Calculated properties

| Compound | Symmetry | System | Theory | Calculated direct gap Eg,dir [eV] | lab value |
|---|---|---|---|---|---|
| wurtzite GaN | P63mc | - | PBE0 | 3.653 | band gap 3.39 eV (bulk) |
| ordered WSe₁.₅Te₀.₅ | - | atomically thin sheet, in-plane uniaxial ε = -1.5%, ⊥ shortest lattice translation | HSE06@PBE | 1.995 | - |
| Cu4 S4 Ti1 | I4̄2m | - | HSE | 2.771 | - |
| tin carbide | P6₃mc | at 16 GPa | HSE06@PBE | 2.328 | - |